First-principles data

As-terminated In0.5Ga0.5As(001)/Al2O3 heterostructure, As atom (bonded to 1 Ga at 2.47 Å, 1 As at 2.50 Å and 1 In at 2.65 Å; 5.1 Å from the defect's centre; 0.9 Å into the In0.5Ga0.5As from the interface) at a regular As-As bond with added F (charge -1; 0.2 Å into the In0.5Ga0.5As from the interface) in a stack by r2SCAN ΔSCF on HSE06 geometries (remark: atoms' shifts narrowly missed their lab check; one small model of the interface; the alloy is an ordered stand-in; the passivant doesn't stay bonded at the defect) -> core-level As 3d binding-energy shift (relative to the same atom without the defect) -0.12 eV
zincblende gallium arsenide, As–Zn defect pair (AsGa–ZnGa), charge -1, atom: As with 4 As at 2.53 to 2.61 Å, part of the defect by PBEsol ΔSCF on r2SCAN geometries (remark: such values missed their lab check; one k-point can split like atoms by about 0.3 eV; less sure, as charge may have moved towards the hole) -> core-level As 3d binding-energy shift (relative to the perfect crystal) 0.42 eV